| compound | system | functional | remark | result |
|---|---|---|---|---|
| amorphous indium zinc oxide with an atomic In:Zn ratio of 1:2 | O atom (neighbours Zn at 1.95 Å (which has 4 O), Zn at 2.00 Å (4 O), In at 2.06 Å (6 O), In at 2.31 Å (5 O)), no defects, quench #1, broadening = 1 eV, energy calibrated to expt. ZnO peak | LAK with a full core hole on r2SCAN geometries | such values missed their lab check; a learned potential made the glass | E_onset (O K-edge, σ = 0.25 Mb) 531.41 eV; O K-edge XAS centroid (528–548 eV) 538.66 eV; oxygen K-edge absorption peak energy (1st of 3 peaks) 533.1 eV; O K-edge photoabsorption peak location (no. 2 of 3) 537.9 eV; energy of the 3rd of 3 absorption maxima at the oxygen K edge 539.8 eV |
| amorphous indium zinc oxide with an atomic In:Zn ratio of 1:3 | O atom (neighbours Zn at 1.94 Å (which has 4 O), Zn at 1.96 Å (4 O), In at 2.10 Å (5 O), Zn at 2.15 Å (4 O)), no defects, quench #6, broadening = 1 eV, energy calibrated to expt. ZnO peak | r2SCAN with half a core hole | such values missed their lab check; a learned potential made the glass | E_onset (O K-edge, σ = 0.25 Mb) 531.65 eV; O K-edge XAS centroid (528–548 eV) 538.71 eV; oxygen K-edge absorption peak energy (1st of 3 peaks) 534.8 eV; O K-edge photoabsorption peak location (no. 2 of 3) 537.0 eV; energy of the 3rd of 3 absorption maxima at the oxygen K edge 542.2 eV |
| a-InGaZnO₄ (cooling rate 270 K/ps) | O atom (neighbours Zn at 1.89 Å (which has 4 O), Zn at 1.94 Å (4 O), Zn at 2.08 Å (5 O), In at 2.11 Å (6 O)), no defects, quench #7, broadening = 1 eV, energy calibrated to expt. ZnO peak | LAK with a full core hole on r2SCAN geometries | such values missed their lab check; a learned potential made the glass | E_onset (O K-edge, σ = 0.25 Mb) 531.97 eV; O K-edge XAS centroid (528–548 eV) 538.82 eV; oxygen K-edge absorption peak energy (1st of 4 peaks) 533.8 eV; O K-edge photoabsorption peak location (no. 2 of 4) 536.1 eV; energy of the 3rd of 4 absorption maxima at the oxygen K edge 538.3 eV; O K-edge XAS peak position (4th of 4 peaks) 545.4 eV |
| amorphous In-Ga-Zn oxide (In:Ga:Zn = 1:3:2) | O atom (neighbours Ga at 1.96 Å (which has 5 O), Zn at 2.04 Å (5 O), In at 2.11 Å (6 O), Ga at 2.16 Å (5 O)), defect-free, quenched sample 8, 1 eV broadening, energy scale calibrated to ZnO's measured peak | r2SCAN with a full core hole | such values missed their lab check; a learned potential made the glass | E_onset (O K-edge, σ = 0.25 Mb) 531.78 eV; O K-edge XAS centroid (528–548 eV) 539.00 eV; oxygen K-edge absorption peak energy (1st of 4 peaks) 534.1 eV; O K-edge photoabsorption peak location (no. 2 of 4) 539.8 eV; energy of the 3rd of 4 absorption maxima at the oxygen K edge 543.1 eV; O K-edge XAS peak position (4th of 4 peaks) 546.5 eV |
| amorphous Ga2O3 | random O atom, defect-free | LAK with a full core hole on r2SCAN geometries | such values missed their lab check; a learned potential made the glass | O K-edge onset (σ = 0.25 Mb, 1 eV broadening, calibrated to expt. ZnO peak, avg. of 64 sites) 532.77 eV; 64-site minimum of the O K-shell photoabsorption threshold Eth (0.25 Mb crossing, 1 eV smearing, calibrated to the experimental ZnO peak position) 531.61 eV; O K-edge XANES onset energy (maximum across 64 sites, 0.25 Mb cross-section criterion, 1 eV broadening, energy scale aligned with the measured ZnO peak) 533.77 eV; standard deviation (1σ) of the O K-edge absorption onset over 64 sites 0.42 eV; mean O K-edge absorption onset over the 3 sites bonded to 2 Ga (cross-section threshold 0.25 Mb, 1 eV broadening, calibrated to the measured ZnO peak) 531.81 eV; mean O K-edge absorption onset over the 56 sites bonded to 3 Ga (cross-section threshold 0.25 Mb, 1 eV broadening, calibrated to the measured ZnO peak) 532.81 eV |
| a-In–Ga–Zn–O with cation ratio In:Ga:Zn = 4:1:1 | O atom (neighbours In at 2.13 Å (which has 6 O), In at 2.14 Å (6 O), In at 2.21 Å (6 O)), no defects, quench #1, broadening = 1 eV, energy calibrated to expt. ZnO peak | LAK with a full core hole on r2SCAN geometries | such values missed their lab check; a learned potential made the glass | E_onset (O K-edge, σ = 0.25 Mb) 531.19 eV; O K-edge XAS centroid (528–548 eV) 537.76 eV; oxygen K-edge absorption peak energy (1st of 2 peaks) 533.1 eV; O K-edge photoabsorption peak location (no. 2 of 2) 536.6 eV |
| amorphous In-Ga-Zn oxide (In:Ga:Zn = 5:1:3) | O atom (neighbours Zn at 1.90 Å (which has 4 O), Zn at 2.01 Å (4 O), Zn at 2.03 Å (4 O), In at 2.29 Å (5 O); 3.36 Å from the defect) at an O vacancy (charge +2; the missing O was bonded to 2 In and 2 Zn; nearest metals In at 2.1 Å, Zn at 2.4 Å, In at 2.6 Å, Zn at 2.8 Å and Zn at 2.8 Å), 1 eV broadening, energy scale calibrated to ZnO's measured peak | LAK with a full core hole on r2SCAN geometries | such values missed their lab check; a learned potential made the glass; includes a lasting rearrangement of the glass | E_onset (O K-edge, σ = 0.25 Mb) 531.50 eV; O K-edge XAS centroid (528–548 eV) 538.46 eV; oxygen K-edge absorption peak energy (1st of 3 peaks) 533.5 eV; O K-edge photoabsorption peak location (no. 2 of 3) 536.9 eV; energy of the 3rd of 3 absorption maxima at the oxygen K edge 547.0 eV |
| amorphous In-Ga-Zn oxide (In:Ga:Zn = 1:4:1) | mean spectrum of 64 random O atoms, defect-free, 1 eV broadening, energy scale calibrated to ZnO's measured peak | r2SCAN with half a core hole | such values missed their lab check; a learned potential made the glass | E_onset (O K-edge, σ = 0.25 Mb) 532.44 eV; O K-edge XAS centroid (528–548 eV) 539.13 eV; oxygen K-edge absorption peak energy (1st of 2 peaks) 535.4 eV; O K-edge photoabsorption peak location (no. 2 of 2) 538.0 eV |
| amorphous gallium zinc oxide with an atomic Ga:Zn ratio of 1:2 | O atom (of a hydroxyl; neighbours Zn at 2.03 Å (which has 4 O), Zn at 2.12 Å (4 O), Zn at 2.13 Å (4 O); H at 0.972 Å; 0.97 Å from the defect) at interstitial H (charge +1; as a hydroxyl; nearest metals Zn at 2.5 Å, Zn at 2.5 Å, Zn at 2.5 Å, Zn at 2.9 Å and Ga at 2.9 Å), 1 eV smearing, energy calibration from the experimental ZnO peak position | r2SCAN with a full core hole | such values missed their lab check; a learned potential made the glass | E_onset (O K-edge, σ = 0.25 Mb) 533.65 eV; O K-edge XAS centroid (528–548 eV) 539.15 eV; oxygen K-edge absorption peak energy (1st of 3 peaks) 535.8 eV; O K-edge photoabsorption peak location (no. 2 of 3) 538.6 eV; energy of the 3rd of 3 absorption maxima at the oxygen K edge 544.2 eV |
| amorphous indium gallium oxide with an atomic In:Ga ratio of 1:2 | O atom (neighbours Ga at 1.84 Å (which has 4 O), In at 2.08 Å (5 O), In at 2.27 Å (5 O)), no defects, quench #7, broadening = 1 eV, energy calibrated to expt. ZnO peak | r2SCAN with half a core hole | such values missed their lab check; a learned potential made the glass | E_onset (O K-edge, σ = 0.25 Mb) 531.28 eV; O K-edge XAS centroid (528–548 eV) 538.70 eV; oxygen K-edge absorption peak energy (1st of 4 peaks) 533.0 eV; O K-edge photoabsorption peak location (no. 2 of 4) 535.7 eV; energy of the 3rd of 4 absorption maxima at the oxygen K edge 538.1 eV; O K-edge XAS peak position (4th of 4 peaks) 542.2 eV |
| amorphous indium zinc oxide with an atomic In:Zn ratio of 5:1 | O atom (of a hydroxyl; neighbours In at 2.12 Å (which has 5 O), In at 2.21 Å (6 O); H at 0.993 Å; 0.99 Å from the defect) at interstitial H (charge +1; as a hydroxyl; nearest metals In at 2.6 Å, In at 2.7 Å, In at 2.8 Å, In at 2.9 Å and In at 3.1 Å), 1 eV smearing, energy calibration from the experimental ZnO peak position | r2SCAN with a full core hole | such values missed their lab check; a learned potential made the glass | E_onset (O K-edge, σ = 0.25 Mb) 532.75 eV; O K-edge XAS centroid (528–548 eV) 539.06 eV; oxygen K-edge absorption peak energy (1st of 2 peaks) 534.5 eV; O K-edge photoabsorption peak location (no. 2 of 2) 538.1 eV |
| amorphous gallium zinc oxide with an atomic Ga:Zn ratio of 1:1 | O atom (of a hydroxyl; neighbours Ga at 1.88 Å (which has 4 O), Zn at 1.94 Å (4 O); H at 0.981 Å; 0.98 Å from the defect) at interstitial H (charge +1; as a hydroxyl; nearest metals Zn at 2.3 Å, Zn at 2.3 Å, Ga at 2.4 Å, Zn at 2.5 Å and Ga at 3.0 Å), 1 eV smearing, energy calibration from the experimental ZnO peak position | LAK with a full core hole on r2SCAN geometries | such values missed their lab check; a learned potential made the glass | E_onset (O K-edge, σ = 0.25 Mb) 534.07 eV; O K-edge XAS centroid (528–548 eV) 539.65 eV; oxygen K-edge absorption peak energy (1st of 2 peaks) 537.6 eV; O K-edge photoabsorption peak location (no. 2 of 2) 547.0 eV |